First-principles data

| formula | case | functional | remark | result |
|---|---|---|---|---|
| one Ne atom on free-standing monolayer 1H-WSe2 with two Se vacancies, one in each face and as close as they can be | at the transition state for passing through | r2SCAN+rVV10 | bonds of the sheet break open; new bonds form within the sheet | distance from the sheet's mid-plane 0.13 Å; lateral distance from the defect's centre 1.03 Å; Bader charge of Ne -0.11 e; shortest distance from the guest Ne to the sheet's W 2.38 Å; widening of the opening (mean in-plane move of the nearest atoms away from the guest) 0.84 Å; largest displacement of an atom of the sheet 1.80 Å |
| Mn_Mo defect in a free-standing 2H-MoTe₂ monolayer | - | HSE06 hybrid DFT | the defect holds the carrier little better than the perfect sheet does; such values missed their lab check | transition level above valence band (-1/-2) 1.69 eV; transition level below conduction band (-1/-2) -0.12 eV; transition level relative to the vacuum level (-1/-2) -3.52 eV |